Compound & Symmetry & Case & Method & Remark & Highest zone-center phonon frequency [cm⁻¹] \\
\hline
C$_{18}$H$_{10}$Cl$_{2}$N$_{2}$O$_{4}$ & No. 14 & P = 3 GPa & rVV10 & without LO-TO splitting & 3199 \\
Ta$_{3}$Pt$_{2}$Ni & No. 11 & - & r²SCAN & without LO-TO splitting & 242 \\
SrMgAg$_{5}$ & No. 119 & - & PBEsol & without LO-TO splitting & 270 \\
AgCu$_{3}$Au$_{3}$ & No. 107 & - & PBEsol & without LO-TO splitting & 222 \\
TaCoGa2 & Cmcm & - & PET-OMat-S (machine-learned potential) & without LO-TO splitting & 283 \\
ScMnGe & No. 129 & - & PBEsol & without LO-TO splitting & 288 \\
Co$_{6}$Ga$_{5}$Al & No. 65 & - & MACE-MPA-0 (machine-learned potential) & without LO-TO splitting & 313 \\
ZrCo$_{2}$ & No. 227 & - & r²SCAN & doubtful: the cells may be in different spin or electronic states, so their differences needn't come from the stated change; without LO-TO splitting & 305 \\